## CrMnPd₆ [P4/mmm]
AM05 results
electronic DOS in a window of about ±0.4 eV centered on the Fermi energy: 1.241 states/eV per atom
degree of spin polarisation around EF: 34.88 %
largest local magnetic moment (spin contribution): 3.884 μB

## Hf2TiSe4Te2 [C2/m]
r2SCAN+D3(BJ) results
cell volume per atom: 26.2 Å^3/atom

## Ti₂Nb₃N₅ [C2/m]
r2SCAN-L results
electronic DOS in a window of about ±0.2 eV centered on the Fermi energy: 0.444 states/eV per atom

## Ta₄NbW₁₁ [P-4m2], Hf at the W position (HfW) (site 2 of 7), 9.09% Hf doping
optPBE-vdW results
electronic DOS in a window of about ±0.4 eV centered on the Fermi energy: 0.639 states/eV per atom

## Ir₂CuZn₅ [I4/mmm], neutral Ir on the Cu site (IrCu), 32 atoms per supercell, pure elements as reference
r2SCAN results
remark: doubtful
defect formation enthalpy ΔHf: 0.04 eV

## CaTaAs₂ [R-3m], P at the As position (PAs), 1/14 substitution
HISS results
electronic DOS in a window of about ±0.4 eV centered on the Fermi energy: 0.331 states/eV per atom

## cesium auride oxide (Cs₃AuO) [P6₃/mmc], (10-10)-oriented surface, 20.1 Å thick layer
PBEsol results
theoretical minimum direct energy gap: 1.534 eV

## SnPbSeTe [I-4m2]
PBEsol results
remark: doubtful: the cell and its end members may not have kept one structure
energy of mixing ΔE_mix (reference states: Pb₂SeTe and Sn₂SeTe, both in space group I41/amd): 5.926 meV per atom

## Ba₂ScAgO₄ [P4/mmm], Ca at the Sc position (CaSc), 1/4 substitution
PBEsol results
substitution energy: 4.40 eV

## Ge₈Si₅C₃ [Cm], neutral C vacancy defect (VC) (site 1 of 3), simulation box of 48 atoms
r2SCAN results
electronic DOS in a window of about ±0.4 eV centered on the Fermi energy: 0.155 states/eV per atom

## ScHfAg₄ [P4/mmm], (101)-oriented surface, 13.0 Å thick layer
PET-OMAD-S (machine-learned potential) results
surface energy γ: 1.76 J/m^2

## L12 TiCo₃, Zr at the Ti position (ZrTi), 1/8 substitution
PBEsol results
remark: doubtful: the cells may be in different spin or electronic states, so their differences needn't come from the stated change
electronic DOS in a window of about ±0.4 eV centered on the Fermi energy: 1.263 states/eV per atom
degree of spin polarisation around EF: -40.77 %
total spin moment per cell: 18.65 μB
largest local magnetic moment (spin contribution): 0.964 μB

## BaMg₂AuZn [I4mm], (100)-oriented surface, 9.0 Å thick layer
r2SCAN results
E_vac − EF: 3.11 eV

## Fe₂Ir [C2/m], (001)-oriented surface, 5.8 Å thick layer
HSE06 results
electronic DOS in a window of about ±0.2 eV centered on the Fermi energy: 0.466 states/eV per atom
degree of spin polarisation around EF: -33.66 %
largest local magnetic moment (spin contribution): 3.356 μB

## V₂Pt [I4/mmm]
GAM results
electronic DOS in a window of about ±0.2 eV centered on the Fermi energy: 1.209 states/eV per atom
average Fermi velocity: 2.704 10⁵ m/s

## BaPtPdIn₂ [P4/nmm], neutral Pd vacancy defect (VPd), simulation box of 30 atoms
PBEsol results
electronic DOS in a window of about ±0.4 eV centered on the Fermi energy: 0.566 states/eV per atom

## SmPdZn [P-62m]
HSE06 results
theoretical band gap Eg: 0.00 eV

## Ca₃AuIn₃Ge₂ [P-62m]
PBEsol results
electronic DOS in a window of about ±0.2 eV centered on the Fermi energy: 0.210 states/eV per atom
Hill shear modulus: 40.76 GPa
Hill-averaged Young's modulus: 99.65 GPa
c11: 109.3 GPa
c12: 37.72 GPa
c13: 31.92 GPa

## Ga₂Se₂Te [I4₁md], Au at the Ga position (AuGa), 1/16 substitution
DD-r2SCANH results
theoretical largest energy gap near the Fermi level: 1.940 eV

## Ba₃Nb₂O₇ [I4/mmm], Ta at the Nb position (TaNb), 1/4 substitution
PBEsol+DMFT results
largest lasting magnetic moment of any d shell in the paramagnetic regime: 0.456 μB
instantaneous d-shell moment (maximum over sites): 1.584 μB

## Ga₆P₃As₂Sb [Cm]
r2SCAN results
lattice parameter a: 13.23 angstrom
lattice parameter b: 3.987 angstrom
unit cell dimension c: 11.27 angstrom

## YTi₂Co₂ [I4/mmm], Cu at the Co position (CuCo), 1/10 substitution
PBEsol results
electronic DOS in a window of about ±0.4 eV centered on the Fermi energy: 0.828 states/eV per atom

## diamond cubic Si [Fd-3m], Te substituting for Si, 1 in 54
LDA results
remark: doubtful
total spin moment per cell: 0.000 μB

## aluminum oxide (Al₂O₃) [Pbcn], vanadium at the Al position, 1/16 substitution
r2SCAN+D3(BJ) results
remark: doubtful: it includes the strain energy of another functional's geometry
substitution energy: 1.99 eV